Bi2SeTe2, nanosheet, bilayer, 0° twist, Te atop Se; HSE06 hybrid DFT; E_vac − E_CBM: 4.46 eV
SnTe2 (tin ditelluride), nanosheet, parallel-stacked bilayer with Te directly above non-interfacial Te; PBE+D3(BJ); length of lattice vector a: 4.181 Å; average nearest-neighbor distance: 2.982 Å
tetragonal Ag2BiLi4Sb in P-4m2, #115, superlattice, 3/3 stacking; r2SCAN meta-GGA; density ρ: 6.357 g/cc; average nearest-neighbor distance: 2.886 Å; length of lattice vector a: 4.748 Å; lattice parameter c: 19.96 Å; mean bond length at the Bi site for 8-fold coordination: 2.932 Å; mean bond length at the Sb site for 8-fold coordination: 2.866 Å
PtS2 (platinum disulfide), nanosheet, parallel-stacked bilayer, S on top of S; HSE06@PBE; E_vac − E_CBM: 4.47 eV
BiSSbTe2, nanosheet, bilayer, 0° twist, Te atop Sb; r²SCAN+D3(BJ) (remark: doubtful); E_vac − E_CBM: 5.49 eV
TaCrP2 in Imm2; PET-OMat-S (machine-learned potential); E_form: -0.58 eV atom⁻¹
tetragonal AsGa2Sb in P-4m2, #115, superlattice, 2/2 stacking; GGA-PBE; average volume per atom: 26.8 Å^3/atom
CdBr2 (cadmium bromide), nanosheet, parallel-stacked bilayer with Br directly above non-interfacial Br; rev-vdW-DF2; calculated band gap: 2.92 eV